Simulation summary

compound; system; theory; remark; result
free-standing (110) slab of polar orthorhombic (Pca21) HfO2 with 8 cation layers; polar along c, each face carrying 1 NH in place of 1 O per 36 Å²; one-shot HSE06 on r2SCAN+rVV10 orbitals and geometries; not checked against measurements; "E_surf (mean of both faces, relative to the crystal and free NH3 and H2O at 0 K) 2.13 J/m^2; energy with respect to the bulk monoclinic (P21/c) phase and isolated NH3 and H2O molecules at 0 K 679.5 meV per cation; relative energy of the parent bulk polymorph, referenced to bulk monoclinic P21/c 71.9 meV per cation; ΔE_rxn of the bare slab with NH3, evolving H2O, per O exchanged for NH (negative if exothermic) 1.054 eV"
free-standing (111) slab of polar orthorhombic (Pca21) ZrO2 with 4 cation layers; polarized along c, with OH⁻ and H⁺ bound to the positive and negative surfaces respectively, each at a coverage of 1 per 46 Å²; r2SCAN on r2SCAN+rVV10 geometries; not checked against measurements; "E_surf (mean of both faces, relative to the crystal and free H2O at 0 K) 0.96 J/m^2; relative energy ΔE taking the bulk m-phase (P21/c) and isolated H2O at 0 K as zero 393.9 meV per cation; relative energy of the parent bulk polymorph, referenced to bulk monoclinic P21/c 50.0 meV per cation; adsorption energy ΔE_ads of H2O on the bare slab, normalized per pair of surface charges added (negative if stabilizing) -2.033 eV"